Fe6SnGe [P-6m2] was studied in r²SCAN, where its V/N equals 13.2 Å3/atom.
Within r2SCAN+rVV10, MgSc2Te4 [Pnma, orthorhombic] is found to have a compression modulus of 47 GPa.
BeZnGe2As4 [P-42c, tetragonal] was studied in r²SCAN, where its calculated band gap equals 0.06 eV.
Tl3BaCdTa3O14 [R-3m] was studied in PBEsol, where its V/N equals 13.5 Å3/atom.
Within r2SCAN+rVV10, Sr7Mg4Cd13As16 [P3m1, trigonal] is found to have a calculated band gap of 0.78 eV.
Within PBEsol, Ir3Ge7 [Im-3m, cubic] is found to have a mass density of 11.03 g/cm^3, a decomposition energy ΔE_d (compound minus competing phases) of -39 meV/atom and a density of states at the Fermi level of 0.09 per eV per atom.
Within r²SCAN, Na8Ca [I4/mmm, tetragonal] is found to have a mass density of 1.08 g/cm^3, a decomposition energy ΔE_d (compound minus competing phases) of 28 meV/atom, an E_coh of 1.16 eV per atom and a density of states at the Fermi level of 0.57 per eV per atom.
Within r2SCAN+rVV10, IrOsSbTeSeS [P21] is found to have a mass density of 10.72 g/cm^3, a decomposition energy ΔE_d (compound minus competing phases) of 91 meV/atom and an E_coh of 4.90 eV per atom.
Within r²SCAN, La2IrAg [P21/m, monoclinic] is found to have a shear modulus of 16 GPa and a Young's modulus E of 45 GPa.
Within r²SCAN, K4Hf3Ti9N16 [P4mm, tetragonal] is found to have a V/N of 12.9 Å3/atom.
Within r²SCAN, ScZr4N [C2/c, monoclinic] is found to have a heat of formation of -0.67 eV per atom.
HoNbO4 [C2/c] was studied in r²SCAN, where its mass density equals 7.35 g/cm^3 and its decomposition energy ΔE_d (compound minus competing phases) equals -117 meV/atom.
Within r²SCAN, Sc6Fe2Al [Immm, orthorhombic] is found to have a surface energy of the most stable facet and termination of 1.16 J m⁻² and a work function of the most stable termination of the lowest-energy surface of 3.40 eV.
Within r²SCAN, Tm2SiO5 [P21/c, monoclinic] is found to have a mass density of 7.67 g/cm^3 and a decomposition energy ΔE_d (compound minus competing phases) of 16 meV/atom.
Within r²SCAN, Mg2Ti3Se8 [P213, cubic] is found to have a shear modulus of 21 GPa and a Young's modulus E of 55 GPa.
Within r²SCAN, Mn5FeN2 (010) [Cmmm, orthorhombic] is found to have a surface energy σ of 0.90 J m⁻².